{"compound": "CoVO4", "space_group": "Cmmm, no. 65", "system": "+0.5% biaxial strain in the (010) plane", "method": "DFT-PBEsol", "longest distance from V to its first shell of neighbours [Å]": 1.885, "strain normal to the (010) plane [%]": -0.211}
{"compound": "InGa5P5As", "space_group": "P3m1, no. 156", "system": "+1% uniaxial strain along [0001]", "method": "revPBE", "energy relative to the unstrained cell [meV/atom]": 0.907, "uniaxial stress, positive in tension [GPa]": 1.302}
{"compound": "Sc2SeTe2", "system": "atomically thin sheet", "method": "DFT-PBEsol", "electron affinity [eV]": 5.05}
{"compound": "Mo3CrN4", "space_group": "P-6m2, no. 187", "system": "-0.8% biaxial strain in the (0001) plane", "method": "SevenNet-0 (machine-learned potential)", "energy relative to the unstrained cell [meV/atom]": 2.481, "mean in-plane stress, positive in tension [GPa]": -5.167}
{"compound": "defect chalcopyrite CdGa2S4", "space_group": "I-4", "system": "+1.5% uniaxial strain along [100]", "method": "DFT-PBEsol", "lattice constant c [Å]": 10.20, "density [g/cm³]": 4.013, "mean distance to the nearest neighbour [Å]": 2.336, "shortest distance from Cd to its first shell of neighbours [Å]": 2.519, "longest distance from Cd to its first shell of neighbours [Å]": 2.523, "mean transverse strain [%]": -0.481, "lab value": "unstrained CdGa2S4 (defect chalcopyrite, I-4): density = 4.03 g/cm³; unstrained CdGa2S4 (thiogallate, I-4): a = 5.577, c = 10.08 Å"}
{"compound": "RuCo2Cu", "space_group": "Cm, no. 8", "method": "DFT-r2SCAN", "density of states within about 0.2 eV of the Fermi level [states/eV per atom]": 0.773, "mean Fermi velocity [10⁵ m/s]": 3.207, "spin polarisation near the Fermi level [%]": -25.08, "largest spin moment on one atom [μB]": 1.958}
{"compound": "AuCuSn8", "space_group": "C222, no. 21", "system": "+1% uniaxial strain along [100]", "method": "MACE-MPA-0 (machine-learned potential)", "volume [Å³ per atom]": 25.5}
{"compound": "NbPt2Se3S3", "system": "atomically thin sheet", "method": "r2SCAN+D3(BJ)", "remark": "doubtful", "work function [eV]": 5.52}